Simulation summary

An O atom (bonded to 1 Ga and 2 Zn at 1.81 to 1.93 Å) in amorphous InGaZnO4 with a low mass density of 5.24 g cm⁻³ (defect-free, melt-quenched sample 1) was studied in r2SCAN (remark: such values missed their lab check; a learned potential made the glass), where its quadrupole coupling C_Q of ¹⁷O equals 5.86 MHz and its field-gradient asymmetry η equals 0.50.